aqueous oxidation of the Si-B bond of SiH2(OH)-BH3⁻ (a cluster model of boron-doped silicon) by ClO⁻, 3 additional explicit water molecules, 1 M etchant, single-step oxidation
functional: LC-ωPBE-D3(BJ)/SMD//B3LYP-D4
remark: this method missed its lab check; continuum solvation is poor at so high a charge
Gibbs free energy of the reactant complex relative to the separated reactants at 25 °C: 34.8 kJ mol⁻¹
Gibbs energy of the transition state relative to the separated reactants (Si-O forms, B-O forms, Si-B breaks and O-Cl breaks, 25 °C): 100.7 kJ/mol
Gibbs energy ΔG of the post-reactive complex relative to the reactants at infinite separation (25 °C): -431.6 kJ mol⁻¹

aqueous oxidation of the Si-P bond of Si(OH)3-PH2 (a cluster model of phosphorus-doped silicon) by H2O2, 3 additional explicit water molecules, 1 M etchant, stepwise oxidation
functional: PBE0-D3(BJ)/SMD//B3LYP-D4
remark: this method missed its lab check
Gibbs free energy of the reactant complex relative to the separated reactants at 25 °C: 15.2 kJ mol⁻¹
G(adduct intermediate) − G(separated reactants) at 25 °C: 80.0 kJ mol⁻¹
Gibbs free energy of TS2 relative to separated reactants (P–O formation, Si–P cleavage, O–O cleavage and 2 H transfers, 25 °C): 94.5 kJ mol⁻¹
Gibbs energy ΔG of the post-reactive complex relative to the reactants at infinite separation (25 °C): -401.4 kJ mol⁻¹

aqueous cleavage of the Si-H bond of SiH-H on an edge of a ten-atom cage cut from silicon and capped with H, as on a (100) face (a cluster model of silicon) by HF with H3O⁺, direct mechanism with no adduct intermediate, 3 additional explicit waters, preformed etchant complex at 1 mol/L
functional: PBE0-D3(BJ)/SMD//B3LYP-D4
remark: this method missed its lab check
Gibbs free energy of the reactant complex relative to the separated reactants at 25 °C: 28.5 kJ mol⁻¹
ΔG_TS relative to the free reactants at 25 °C (Si–F formed, Si–H broken, 3 H transferred): 97.4 kJ mol⁻¹
Gibbs energy ΔG of the post-reactive complex relative to the reactants at infinite separation (25 °C): -28.0 kJ mol⁻¹

H3O⁺-promoted hydrolysis of the Si–N bond of the Si3N4 model cluster SiF3-NHSiF3 in water, microsolvated by 3 extra waters, 1 mol/L etchant, associative route
functional: LC-ωPBE-D3(BJ)/SMD//B3LYP-D4
remark: this method missed its lab check; probably too high, as the hydronium must stay beside the bond
Gibbs free energy of the reactant complex relative to the separated reactants at 25 °C: 32.8 kJ mol⁻¹
G_rel of the 1st TS (forming Si–O bond, 25 °C, zero at separated reactants): 44.6 kJ mol⁻¹
relative Gibbs energy of intermediate 1 (adduct, 25 °C, separated reactants = 0): 33.4 kJ mol⁻¹
relative free energy at 25 °C of the adduct formed as the second intermediate, with the sum of the isolated reactants set to zero: 37.5 kJ mol⁻¹
Gibbs free energy change at 25 °C from the isolated reactants to the third transition state (transfer of hydrogen): 45.6 kJ mol⁻¹
relative Gibbs energy of intermediate 3 (adduct, 25 °C, separated reactants = 0): 21.9 kJ mol⁻¹

the aqueous cleavage of the Si-H bond of SiH(SiH3)F-H (a cluster model of silicon) by HF, 3 further explicit waters, etchant at 1 mol/L, associative path
functional: r2SCAN-D4/SMD//B3LYP-D4
remark: this method missed its lab check
Gibbs free energy of the reactant complex relative to the separated reactants at 25 °C: 26.8 kJ mol⁻¹
G(adduct intermediate) − G(separated reactants) at 25 °C: 26.8 kJ mol⁻¹
free energy of the second transition state (Si–H bond breaking and hydrogen transfer) with respect to the isolated reactants at 25 °C: 39.8 kJ mol⁻¹
Gibbs energy ΔG of the post-reactive complex relative to the reactants at infinite separation (25 °C): -64.2 kJ mol⁻¹

aqueous Ge(OH)3-OGe(OH)3 + HF reaction (Ge–O cleavage, GeO2 cluster model), microsolvated by 4 extra waters, 1 mol/L etchant, associative route
functional: ωB97M-V/SMD//B3LYP-D4
remark: this method missed its lab check
Gibbs free energy of the reactant complex relative to the separated reactants at 25 °C: 17.5 kJ mol⁻¹
G_rel of the 1st TS (forming Ge–F bond, 25 °C, zero at separated reactants): 29.2 kJ mol⁻¹
G(adduct intermediate) − G(separated reactants) at 25 °C: 11.1 kJ mol⁻¹
ΔG(TS2, Ge–O cleavage + H transfer) vs. separated reactants at 25 °C: 34.0 kJ mol⁻¹
Gibbs energy ΔG of the post-reactive complex relative to the reactants at infinite separation (25 °C): 10.5 kJ mol⁻¹

Si-H oxidation in Si(SiH3)2F-H by ethaneperoxoic acid with HF in water (Si cluster model), stepwise oxidation mechanism, with 3 additional explicit waters, etchant as a preformed complex at 1 M
functional: r2SCAN-D4/SMD//B3LYP-D4
remark: this method missed its lab check
Gibbs free energy of the reactant complex relative to the separated reactants at 25 °C: 22.5 kJ mol⁻¹
G(adduct intermediate) − G(separated reactants) at 25 °C: 30.9 kJ mol⁻¹
relative Gibbs free energy of transition state 2 vs. separated reactants, H–O bond forming, Si–H and O–O bonds breaking and 2 H transfers, at 25 °C: 45.9 kJ mol⁻¹
Gibbs energy ΔG of the post-reactive complex relative to the reactants at infinite separation (25 °C): -420.4 kJ mol⁻¹

Mo–O bond cleavage in MoO2(OH)-OMoO2OH (a cluster model of MoO3) by F⁻ in aqueous solution, no added explicit waters, c(etchant) = 1 mol dm⁻³, path starting with coordination of the new group to the metal
functional: r2SCAN-D4/SMD//B3LYP-D4
remark: this method missed its lab check; includes the metal's uptake of water; the metal may hold too few waters; with so few waters the separated reactants lie too high, so the etchant seems too reactive; forms with a further bridge, which can be much lower, were left out
Gibbs free energy of the reactant complex relative to the separated reactants at 25 °C: -104.6 kJ mol⁻¹
ΔG_TS1 referenced to the separate reactants (Mo–F bond making and H transfer, T = 25 °C): -95.5 kJ mol⁻¹
intermediate free energy referenced to the free reactants (bond not yet broken, entering group other than water bonded to the metal, 25 °C): -116.6 kJ mol⁻¹
Gibbs energy ΔG of the post-reactive complex relative to the reactants at infinite separation (25 °C): -109.7 kJ mol⁻¹